Q: What does PBEsol + Boltzmann transport with a constant mean free path give for cubic PtBaSi (#198) (r2SCAN-relaxed structure) (remark: not checked against measurements)?
A: The three-axis average of the transverse orbital MR at a field-mean free path product of 100 T nm is 0.90 %, the three-axis average of the transverse orbital MR at a field-mean free path product of 1000 T nm is 47 %, the orbital contribution to the longitudinal magnetoresistance at Bλ = 100 T nm, averaged over x, y and z is 0.42 % and the orbital contribution to the longitudinal magnetoresistance at Bλ = 1000 T nm, averaged over x, y and z is 14 %.

Q: What does r2SCAN meta-GGA give for an O atom (bonded to 2 In and 2 Zn; to 1 In and 2 Zn without the defect; 3.17 Å from the defect) at an O vacancy (charge +2; the missing O was bonded to 3 In and 1 Zn; nearest metals In at 2.4 Å, In at 2.6 Å, Zn at 2.8 Å, In at 3.2 Å and Zn at 3.3 Å) in low-density amorphous InGaZnO4 (5.24 g/cm³) (remark: not checked against measurements; a learned potential made the glass; includes a lasting rearrangement of the glass; without the cell's charged background, about 0.2 eV higher per unit of positive charge; with the core hole its sign may differ)?
A: The O 1s XPS binding energy shift (initial-state approximation) referenced to the mean of all O sites in the defect-free film is -0.83 eV and the initial-state O 1s core-level binding energy shift relative to the same atom in the defect-free structure is -0.33 eV.

Q: What does ωB97M-V//ωB97X-D3(BJ) give for gaseous FeCpH⁺ (rearranged, cation of: (cyclopentadienyl)hydridoiron)?
A: The spin degeneracy of the electronic ground state is 4.

Q: What does harmonic transition-state theory on rev-vdW-DF2 give for the dissociation of adsorbed AlFI2 into adsorbed AlFI and I on the Al/Co-terminated CoAl(110) surface (remark: this method missed its lab check on barriers)?
A: The log₁₀ of the surface reaction probability per collision from the gas phase at 300 °C is 0.0.

Task: estimate the HSE06 on r2SCAN+rVV10 geometries result for La-substituted wurtzite AlN (16.7% cation-site substitution) ((0001) thin film, -1% epitaxial strain, one Al40La8N48 SQS supercell, lowest unconstrained path found for ferroelectric switching of 48 f.u.) (remark: not checked against measurements).
Answer: activation barrier for ferroelectric switching 46.0 meV per formula unit

Q: What does scalar-relativistic r2SCAN give for a neutral He atom interacting with a neutral Xe atom in vacuum (μ < 0 if Xe is δ−, lowest-energy electronic solution found)?
A: The net electric dipole at a pair distance of 0.35 Å is 0.45 D, the net electric dipole at a pair distance of 0.4 Å is 1.75 D, the net electric dipole at a pair distance of 0.45 Å is 2.38 D, the net electric dipole at a pair distance of 0.5 Å is 3.98 D, the net electric dipole at a pair distance of 0.6 Å is 4.19 D and the net electric dipole at a pair distance of 0.7 Å is 2.96 D.

Task: estimate the r2SCAN meta-GGA result for a Σ = 17 [001] symmetrical tilt boundary on the (530) plane of b.c.c. Nb (remark: not checked against measurements).
Answer: bulk cleavage energy on the grain boundary planes 4.73 J m⁻²

Task: estimate the r2SCAN+rVV10 on rescaled rev-vdW-DF2 geometries result for tantalum replacing one host atom in the outermost plane of the molybdenum (100) surface (remark: the same calculation in rev-vdW-DF2 missed its lab check on pure metals).
Answer: Ta-for-Mo substitution energy vs. solid tantalum and molybdenum -0.35 eV and energy of the impurity at this site relative to the same kind of site 4.6 Å deep (negative means more stable here) 0.00 eV

Task: estimate the ωB97X-D3(BJ) result for the gas-phase reaction of W(CO)5 with N2H4 giving the oxidative-addition product W(NH2)2(CO)5 (remark: a species has a lower, rearranged form).
Answer: interatomic distance across the former N–N bond in the product 4.07 angstrom, residual Mayer bond order of the cleaved N-N bond in the product 0.04, new W–N bond length in the product 2.12 angstrom, Mayer bond order of the product's new tungsten–nitrogen bond 0.81 and q_Hirshfeld(W) in the product 0.20 e

Q: What does B2GP-PLYP-D3(BJ)//ωB97X-D3(BJ) give for the gas-phase dissociative ionization e⁻ + BH(OMe) → B(OMe) + H⁺ + 2 e⁻ (remark: not checked against measurements)?
A: The minimum energy thermochemically required for the reaction at 0 K is 15.96 eV.

Task: estimate the r2SCAN+rVV10//rev-vdW-DF2 result for H atom transfer from adsorbed AlH(CH3) to the Al-terminated RuAl(100) surface, leaving Al(CH3)* (remark: this method puts whole depositions too far uphill).
Answer: Δ_rE for separately adsorbed species 0.99 eV

Q: What does r2SCAN+rVV10 give for Si(OEt)4 adsorbed on bare rutile SnO2(110) (coverage 0.78 per nm², intact) (remark: at best metastable, as a reacted form is lower in r2SCAN+rVV10)?
A: The shortest O-Sn bond length between adsorbate and surface is 2.27 angstrom, the largest C-O bond length change, adsorbed minus free molecule is 0.068 angstrom and the largest Si-O bond length change, adsorbed minus free molecule is 0.061 angstrom.

Q: What does RPBE//r2SCAN+rVV10 give for the reaction RuCp2 → C10H9Ru* + H* (dissociative adsorption) on Pt(111) clean surface (cell cross-section 1.07 nm² parallel to the surface) (remark: not checked against measurements; its electronic state is in doubt)?
A: The reactant adsorption energy (negative if bound) is 0.44 eV, the reaction energy relative to the separated reactants is 0.73 eV and the energy of the product at the best site found, relative to the separated reactants is 0.48 eV.

Task: estimate the r2SCAN meta-GGA result for interstitial H next to interstitial O in 4H-SiC (P63mc) (4H polytype, charge -1, Cs symmetry, local vibrational mode: the 4th highest of 4, an asymmetric C-O-Si stretch) (remark: the structure may be metastable in r2SCAN).
Answer: harmonic frequency 1238 cm⁻¹, harmonic frequency ω with the defect oxygen atom labeled as ¹⁸O instead of ¹⁶O 1195 cm⁻¹ and harmonic frequency with ¹³C replacing one ¹²C atom 1.41 Å from the defect's O 1222 cm⁻¹

Q: What does r2SCAN+rVV10 give for the etch step (*Si)2(*SiCl)SiCl → the surface without it + SiCl2(g) (SiCl2 leaving, with its neighbour's Cl) on Si(100) 2×1 with both atoms of every dimer bearing one Cl (simulation cell with a 1.18 nm² cross-section parallel to the surface)?
A: The r(Si-Cl) at the TS, bond formed is 2.08 angstrom, the Si-Cl separation at the saddle point (bond broken in the reaction) is 3.44 angstrom, the Si-Si distance at the transition state (a bond that the reaction breaks, shortest of 3) is 3.01 Å, the Si-Si distance at the transition state (a bond that the reaction breaks, longest of 3) is 4.29 Å and the lower bound on the magnitude of the transition-state imaginary frequency is 25 cm⁻¹.

Q: What does rev-vdW-DF2//r2SCAN+rVV10 give for the reaction Zr(NMe2)4 → Zr(NMe2)3* + NMe2* (with further changes of bonds; Zr(NMe2)4 = tetrakis(dimethylamido)zirconium) on hydroxylated monoclinic ZrO2(-111) with 4.5 bridging OH nm⁻² (cell footprint 1.33 nm²) (remark: r2SCAN+rVV10 missed its lab check on barriers; a lower path may exist)?
A: The transition-state energy referenced to the reactants at infinite separation is -1.05 eV.